DFT results

Q: What does r2SCAN give for Zn_Cu in a-Cu50Zr50 (mean over sites) (remark: a learned potential made the glass)?
A: The magnetic moment per Zn atom is 0 μ_B and the d_min(Zn–X), X = any neighbouring atom is 2.49 angstrom.